Calculated properties

Calculations on a surface Ni atom (bonded to 4 Si, and to Cl of the adsorbate; 0.1 Å above the adsorbate-free surface's top heavy atom) beside reacted AlMeCl2 (split into AlCl2 (on Ni and Si) and CH3 (on Si)) on bare NiSi (010) substrate (Pnma axes, b < a, c) (coverage 0.89 per nm²) with RPBE ΔSCF on r²SCAN+rVV10 geometries (remark: its lab check passed, but had no case like this; the thin slab distorts; the surface is metastable, as it has a lower form; other products may be lower) yield a Ni 2p3/2 relative binding energy (substrate line set to zero) of -0.95 eV.